With DFT (r2SCAN), we obtain for an added V atom in B₂Hf in P6/mmm, #191 (having taken the site of one B, which it pushed off) a V site moment, m(V) of 0 μ_B, a relaxation volume of 27.5 Å³ and a shortest V-B interatomic distance of 1.90 Å.

Calculations on the recoil ejection of SiF from the surface of Cl-passivated Si(111) (one Cl per top-layer Si) after substitution of F for Cl at 0.9 nm⁻² (kick along the outward normal to the group SiF as a whole, which has 3 Si-Si bonds to the surface and whose Si lies 2.07 Å below the highest atom, 1.15 nm² cell at 0 K, one trajectory after a recoil of 7.732 eV) with r2SCAN molecular dynamics yield a ΔE_pot at 113.59 fs of 6.33 eV and a ΔE_pot at 139.74 fs of 6.30 eV.